{"compound": "In₂Al₃GaN₆", "space_group": "#8", "method": "PBEsol+D3(BJ)", "alloy formation enthalpy from the Cm parent compounds InGa₂N₃ and InAl₂N₃ [meV atom⁻¹]": -0.980}
{"compound": "NaGeI3", "space_group": "P21/m", "system": "sheet, 1 layer", "method": "PBE+D3(BJ)", "conduction band minimum below the vacuum level [eV]": 3.2}
{"compound": "In₃Te₄", "space_group": "#166", "system": "neutral Te self-interstitial (Teᵢ), 28-atom supercell, Te-rich conditions", "method": "LDA", "remark": "doubtful: it includes the strain energy of another functional's geometry", "ΔE_f [eV]": 1.7}
{"compound": "orthorhombic FeTe₂(010) slab", "system": "9.1 Å thin film", "method": "LDA", "remark": "doubtful", "surface energy [J m-2]": 1.2}